{"compound": "Mn4AsTe2", "space_group": "I4/mmm", "method": "r2SCAN", "largest atomic moment [μB]": 3.96, "magnetisation [T]": 0.00, "size of the spin polarisation at Fermi level [%]": 0.00, "lead of parallel spins over the best other order [meV per magnetic atom]": -300}